DFT results

r2SCAN meta-GGA run on gallium(III) nitride, Be–Sc complex (BeGa–ScGa), overall spin moment 1 μB when the defect charge is 0, 0 μB when it is -1 (remark: one charge would lose its carrier to a band; such barriers missed their lab check, and real ones can be far lower) finished: classical e⁻ capture barrier (CCD curve crossing, q_initial = 0) = 1.01 eV